First-principles data

r2SCAN+rVV10 predicts that a 180° ferroelectric domain wall lying in the (10-10) plane of wurtzite Al<sub>0.667</sub>Ca<sub>0.167</sub>Hf<sub>0.167</sub>N (inversion domain boundary of zigzag IDB* type, one randomly generated alloy arrangement with 216 sites) has an Al mean bond length (domain interior) of 1.923 Å, a Ca mean bond length (domain interior) of 2.314 Å, a Hf mean bond length (domain interior) of 2.069 Å, a mean bond length d<sub>av</sub> of Al in the domain-wall layer of 1.917 Å, a mean bond length d<sub>av</sub> of Ca in the domain-wall layer of 2.303 Å and a mean bond length d<sub>av</sub> of Hf in the domain-wall layer of 2.061 Å.